DFT results

r2SCAN gives a Ga dangling bond (backed by three N) with added Cl near the interface of Al2SiO5 on GaN(0001) (0.8 Å inside GaN from interface 1, Al2SiO5/GaN on the (0001) Ga face) (remark: one site in one model; the site was built around H, so may be tight; a lower structure may be missing; the passivant also bonds to other atoms; not checked against measurements) a binding energy (positive if bound) relative to a free Cl atom (charge 0 before and after) of 2.54 eV, a binding energy (positive if bound) relative to a free Cl atom (Fermi level at the VBM of GaN) of 0.31 eV, a binding energy (positive if bound) relative to a free Cl atom (Fermi level at mid-gap of GaN) of 1.49 eV and a binding energy (positive if bound) relative to a free Cl atom (Fermi level at the CBM of GaN) of 2.54 eV.
LAK + Landauer transport predicts that O in the asymmetric (9 -5 -4 -3)/(-3 8 -5 -7) boundary of a 77°-misoriented hcp Ru bicrystal (putative ground state, 2.17 solutes/nm²) (remark: the same calculation in r2SCAN missed its lab check on pure metals' clean boundaries; the solute changed the boundary's structure) has a specific resistance added to the clean boundary's of 0.078 fΩ m², a specific resistance of 0.790 fΩ m², a mean electron reflection probability (incident from the (9 -5 -4 -3) grain) of 54.0 %, a mean electron reflection probability (incident from the (-3 8 -5 -7) grain) of 57.5 % and a Landauer conductance per area of 0.7054 ×10¹⁵ S/m².
r2SCAN+rVV10 gives the reaction O-SiH2(NEt2)* + NH3 → O-SiH2(NH2)* + HNEt2 (co-reactant's ligand exchange; following O-H* + SiH2(NEt2)2 → O-SiH2(NEt2)* + HNEt2; the grafted Si is bonded to one O of the surface) on α-cristobalite SiO2(101) with 4.9 Q3 silanols (single Si-OH) per nm² (1.63 nm² simulation cell) (remark: the saddle covers only part of the step) a zero-point correction to the activation barrier (from the adsorbed state) of 0.05 eV and a zero-point correction to the transition-state energy (relative to the separated reactants) of 0.14 eV.
r2SCAN gives a Zn atom (neighbours O at 1.95, 1.97 and 2.00 Å; H at 1.63 Å; nearest metal Ga at 2.83 Å; 1.63 Å from the defect) at an O vacancy holding two H (charge 0; as two H on metals; the missing O was bonded to 1 In, 1 Ga and 1 Zn; nearest metals Ga at 1.8 Å, Zn at 2.2 Å, In at 2.3 Å, Zn at 2.8 Å and Ga at 3.6 Å) in non-crystalline InGaZnO4 (remark: not checked against measurements; a learned potential made the glass; includes a lasting rearrangement of the glass; with the core hole its sign may differ) an initial-state Zn 1s binding-energy shift (relative to its element's mean in the defect-free film) of 0.57 eV and an initial-state Zn 1s binding-energy shift (relative to the same atom without the defect) of 0.12 eV.
HSE06 predicts that chlorine substituting for oxygen in amorphous indium gallium oxide with In:Ga = 3:1 (O site, d(O–Ga) = 1.81, 1.99 Å and d(O–In) = 2.10 Å in the pristine structure, EF = E_CBM, chemical potentials from ½Cl2 and ½O2) (remark: a learned potential made the glass; not checked against measurements; one site in one model) has a formation energy (charge +1) of 2.21 eV.
rev-vdW-DF2 predicts that the elementary step BHBr2* + * → BHBr* + Br* on Mo(110) (remark: the saddle is mainly another motion than the bond's breaking) has a B-Br distance in the transition state (breaking bond) of 2.14 Å, a magnitude of the transition state's imaginary frequency (rigid slab) of 14 cm-1, a net Bader charge on the adsorbate in the transition state of -0.83 e and a zero-point correction to the forward barrier of -0.01 eV.
r2SCAN+rVV10 gives the etch step CH3Cl(g) → CH3 (on 1 O) + Cl (on 2 In) (CH3Cl breaking its C-Cl bond) on pristine (111) facet of bixbyite-phase In2O3 (lateral cell size: 1.78 nm²) a highest occupied level of the slab (before the step, relative to vacuum) of -6.52 eV, a lowest unoccupied level of the slab (before the step, relative to vacuum) of -5.13 eV and a change in the cell's outward dipole (at the transition state, from the surface before the step) of -0.02 e Å.
ωB97M-V//r2SCAN+rVV10 predicts that the reaction O-H* + Si(OEt)4 → O-Si(OEt)3* + EtOH (first ligand exchange) on hydroxylated monoclinic HfO2(-111) surface with terminal and bridging OH densities of 2.3 and 2.3 nm⁻², respectively (1.31 nm² simulation cell) (remark: not checked against measurements) has an adsorption energy before reaction (negative if bound) of -2.72 eV, a reaction energy (from the separated reactants to the separated products) of -1.76 eV, a reaction energy (from the separated reactants to the separated products, at the best site found) of -2.42 eV, a reaction energy (from the separated reactants to the adsorbed products, before desorption) of -2.60 eV and a desorption energy of the gaseous product of 0.85 eV.
r2SCAN+rVV10 predicts that a supported Rh_2 cluster on surface-fluorinated α-Al2O3(0001) carrying 15.3 bridge-bonded F atoms/nm² (unreacted adsorbed state) (remark: this method missed its lab check; the flat form isn't level) has an energy of the heaped or upright form less the flat-lying form of -0.06 eV.
r2SCAN+rVV10 predicts that one Re atom on free-standing graphene with a six-atom hole (one ring) whose 6 rim atoms each carry one H (remark: not checked against measurements; a trap on the path costs more to leave; assumes that the spin changes freely) has a barrier to pass through the sheet from where it lands of 0.61 eV.
HSE06 (partly with r2SCAN force constants) + T-matrix and Boltzmann transport predicts that a H_N center in boron nitride (BN) (F-43m) (net charge +1, 1 unpaired e⁻, 1E20 defects/cc, free-carrier scattering omitted) (remark: the same calculation in r2SCAN missed its lab check on dopants that give free carriers; the defect's scattering is probably a little low; leaves out scattering by the defect's spin or reorientation; from a small supercell, whose images affect the defect strongly) has a lattice thermal conductivity at 200 K of 484 W/(m K), a lattice thermal conductivity at 400 K of 251 W/(m K) and a lattice thermal conductivity at 600 K of 219 W/(m K).
LDA predicts that a rutile (100) TiO2/ZrO2 SL (layers 3 and 1 cation planes thick, unstressed P2 cell, in the ideal rutile frame) (remark: not checked against measurements; undoped rutile TiO2 comes out much too soft) has a mean polar displacement of Ti along a of 0.000 Å, a mean polar displacement of Ti along b of 0.000 Å and a mean polar displacement of Ti along c of 0.103 Å.
HSE06 ΔSCF on r2SCAN geometries predicts that a nearest-neighbor Zn_Si–Na_i pair in elemental silicon-I (charge -1, atom: Na with 1 Zn at 2.46 Å and 9 Si at 2.54 to 2.81 Å, part of the defect) (remark: such values missed their lab check, which had only other elements; one k-point can split like atoms by about 0.3 eV) has a core-level Na 1s binding-energy shift (relative to interstitial Na at charge +1) of -1.11 eV.
optB86b-vdW predicts that an antiparallel bilayer of GaSe sliding from AbbA BaaB to AbbA CbbC stacking (stacking sequence read from the bottom up, capital letters denote anions) (remark: not checked against measurements) has a lattice constant (fixed at the lone layer's) of 3.773 Å.
vdW-DF2 gives TiBr4 adsorbed on the clean NiSi(010) surface, indexed in the Pnma setting with b shortest (adsorbed as the whole molecule, 0.89 per square nanometre) (remark: the thin slab distorts; the surface is metastable, as it has a lower form; at best metastable, as a reacted form is lower in r2SCAN+rVV10) a shortest bond from adsorbate Ti to surface Si of 2.61 Å.
PBEsol + dilute-defect thermodynamics with r2SCAN vibrations gives a Lu_Al center in Al2 Lu1 (Fd-3m) (remark: not checked against measurements) a log10 of the equilibrium concentration per lattice site at 400 °C (stoichiometric crystal) of -10.1, a log10 of the equilibrium concentration per lattice site at 400 °C (0.2 at.% excess Al) of -17.4 and a log10 of the equilibrium concentration per lattice site at 400 °C (0.2 at.% excess Lu) of -2.7.